According to vdW-DF-cx, a Bi dopant on a vanadium site in V2MgO4 in No. 141 (1/8 substitution) (remark: doubtful: it includes the strain energy of another functional's geometry) has a substitution energy of 5.19 eV.